Calculated properties

We ran DFT-PBEsol on the solute element Ag at the (111)-oriented free surface of Ni (space group Fm-3m) (12.0 Å terraces separated by type-A steps on unreconstructed (557), with one Ag atom adsorbed in a threefold hcp terrace hollow for every 7.3 Å of step) and found that its magnetic moment of Ag is 0.0 μB.